| compound | system | theory | remark | dopant segregation energy ΔE_seg from the middle of the film (negative when favoured) [eV per N] |
|---|---|---|---|---|
| unsupported 6-cation-layer ZrO2 (101) slab cleaved from the tetragonal P42/nmc phase | indexed on a 3.6 × 3.6 × 5.2 Å cell, with 2 H2O taken up on each face, doped with 2 N for O and 1 O vacancy per 45 Å² cell, dopants in the outermost cation layer | one-shot HSE06 on r2SCAN+rVV10 orbitals and geometries | the same calculation in r2SCAN+rVV10 missed its lab check | -1.590 |
| a free-standing (-111) film of 6 cation layers cut from monoclinic (P21/c) Hf0.5Zr0.5O2 | Hf and Zr in alternate planes, bare, doped with 1 N for O and 1 F for O per 44 Å² cell, dopants in the second cation layer | PBEsol on r2SCAN+rVV10 geometries | the same calculation in r2SCAN+rVV10 missed its lab check | -0.131 |